First-principles data

## Gd2ScSi2 in P4/mbm, No. 127
r²SCAN results
density: 6.08 g/cm³
atomization energy per atom: 5.07 eV per atom
N(EF): 0.43 per eV per atom

## MnNiGe in P-62m
r²SCAN results
density: 7.79 g/cm³
atomization energy per atom: 4.25 eV per atom
N(EF): 0.472 per eV per atom

## RbGaRu2O6 in P21/m, No. 11
r2SCAN+rVV10 results
density: 5.01 g/cm³
energy relative to competing phases: 85 meV per atom
atomization energy per atom: 4.91 eV per atom
N(EF): 0.22 per eV per atom

## Pb2CrI6 in P-1, No. 2
r2SCAN+rVV10 results
density: 5.75 g/cm³
energy relative to competing phases: 21 meV per atom
atomization energy per atom: 2.74 eV per atom

## CaBi2 in Cmmm, No. 65
r²SCAN results
density: 8.09 g/cm³
energy relative to competing phases: 28 meV per atom
atomization energy per atom: 2.81 eV per atom
N(EF): 0.34 per eV per atom

## TiCuH in P4/nmm, No. 129
r²SCAN results
density: 6.11 g/cm³
atomization energy per atom: 3.93 eV per atom
N(EF): 0.41 per eV per atom

## Ti5PdSb2 in P-4m2, No. 115
r²SCAN results
density: 7.08 g/cm³
energy relative to competing phases: 50 meV per atom
atomization energy per atom: 4.57 eV per atom
N(EF): 0.53 per eV per atom

## La2ZrAl3 in P63/mmc, No. 194
r²SCAN results
density: 5.10 g/cm³
energy relative to competing phases: 71 meV per atom
atomization energy per atom: 4.48 eV per atom
N(EF): 0.73 per eV per atom

## TaNiPt in Pmma
r²SCAN results
density: 16.50 g/cm³
energy relative to competing phases: 14 meV per atom
atomization energy per atom: 6.67 eV per atom
N(EF): 0.38 per eV per atom

## Li2MoCl4 in P4/mcc, No. 124
r2SCAN+U+rVV10 results
density: 2.62 g/cm³

## ScCo3 in Pm-3m
GGA-PBE results
density: 7.15 g/cm³
energy relative to competing phases: 196 meV per atom
atomization energy per atom: 4.87 eV per atom
N(EF): 1.07 per eV per atom

## CrNbF6 in I4/mmm, No. 139
r2SCAN+U results
density: 3.12 g/cm³
energy relative to competing phases: 41 meV per atom

## TiRuBe in Pnma, No. 62, no spin
r²SCAN results
density: 6.84 g/cm³
atomization energy per atom: 5.30 eV per atom
N(EF): 0.499 per eV per atom

## Ca5Pt3Au2 in Cmcm, No. 63
r²SCAN results
density: 8.25 g/cm³
energy relative to competing phases: 8 meV per atom
atomization energy per atom: 4.36 eV per atom
N(EF): 0.29 per eV per atom

## BaTa2O6 in P-62c
GGA-PBE results
density: 6.75 g/cm³
energy relative to competing phases: 165 meV per atom
atomization energy per atom: 6.95 eV per atom
lab value: BaTa2O6 (hexagonal, P6/mmm): density 7.65 g/cm³ (experimental density)

## CoMoTeO6 in P21212
r2SCAN+rVV10 results
density: 5.47 g/cm³
energy relative to competing phases: 23 meV per atom
atomization energy per atom: 5.00 eV per atom

## K2BaCrCl6 in P-1, No. 2
r2SCAN+rVV10 results
density: 2.89 g/cm³
atomization energy per atom: 3.81 eV per atom

## U3N4S in R-3m, No. 166
HSE results
density: 11.06 g/cm³

## Rb2FeVO5 in P21, No. 4
r²SCAN results
density: 3.46 g/cm³
atomization energy per atom: 5.01 eV per atom

## CsCeYbF6 in F-43m, No. 216
r2SCAN+U results
density: 4.76 g/cm³
energy relative to competing phases: 76 meV per atom

## LiMgCo2H6 in P4/mmm, No. 123, no spin
r²SCAN results
density: 3.85 g/cm³
atomization energy per atom: 2.88 eV per atom
N(EF): 0.177 per eV per atom

## Ni6RhO8 in Fm-3m, No. 225
r2SCAN+U results
density: 6.57 g/cm³
energy relative to competing phases: 63 meV per atom
N(EF): 0.44 per eV per atom

## B9O in C2/m, No. 12
r²SCAN results
density: 2.57 g/cm³
energy relative to competing phases: 14 meV per atom
atomization energy per atom: 6.34 eV per atom

## RaSrZrO4 in C2/m
r²SCAN results
density: 6.66 g/cm³
atomization energy per atom: 6.20 eV per atom

## Sc2NiPtP2 in P21/m, No. 11
r²SCAN results
density: 7.58 g/cm³
energy relative to competing phases: -5 meV per atom
atomization energy per atom: 5.52 eV per atom
N(EF): 0.051 per eV per atom

## nickel carbodiimide (NiCN2) in Pnnm, No. 58
r²SCAN results
density: 4.30 g/cm³
energy relative to competing phases: 132 meV per atom
atomization energy per atom: 5.34 eV per atom

## Sr3MnAsF5 in R3m, No. 160
r2SCAN+U results
density: 4.40 g/cm³
energy relative to competing phases: -7 meV per atom

## Cs2MgSn in Cmcm, No. 63
r²SCAN results
density: 3.76 g/cm³
energy relative to competing phases: 34 meV per atom
atomization energy per atom: 1.80 eV per atom

## Tl6ThI10 in P-1
r2SCAN+rVV10 results
density: 6.41 g/cm³
atomization energy per atom: 2.96 eV per atom

## Ba4P2Te in R-3m, No. 166
r2SCAN+rVV10 results
density: 4.50 g/cm³
energy relative to competing phases: 41 meV per atom
atomization energy per atom: 4.11 eV per atom

## Zr2Pt2AlSb in Pmn21, No. 31
r2SCAN+D3 results
density: 9.70 g/cm³
energy relative to competing phases: -84 meV per atom

## O3-sodium chromite in R-3m, No. 166
r2SCAN+U+rVV10 results
density: 4.42 g/cm³
energy relative to competing phases: -166 meV per atom